a-InGaZnO₄ at a low density of 5.53 g/cm³, O atom (bonded to 1 In, 1 Ga and 1 Zn at 1.94 to 2.19 Å), defect-free, quenched sample 2 by r2SCAN with semicore states (remark: such values missed their lab check; a learned potential made the glass) -> quadrupole coupling C_Q of ¹⁷O -3.69 MHz